DFT results

Q: What does r2SCAN on r2SCAN+rVV10 geometries give for an unsupported 6-cation-layer ZrO2 (010) slab cleaved from the monoclinic P21/c phase (double-sided H2O adsorption, 1 per side per 27 Å² cell) (remark: not checked against measurements; sensitive to the arrangement of H)?
A: The magnitude of the vacuum-level step across the film is 0.27 eV.

Q: What does PBEsol on r2SCAN+rVV10 geometries give for an unsupported 8-cation-layer HfO2 (011) slab cleaved from the monoclinic P21/c phase (double-sided H2O adsorption, 3 per side per 37 Å² cell) (remark: not checked against measurements; sensitive to the arrangement of H)?
A: The magnitude of the vacuum-level step across the film is 0.01 eV.